| compound | symmetry | method | density of states within about 0.2 eV of the Fermi level [states/eV per atom] |
|---|---|---|---|
| ScAgGe | P-6m2 | r2SCAN+SOC | 0.246 |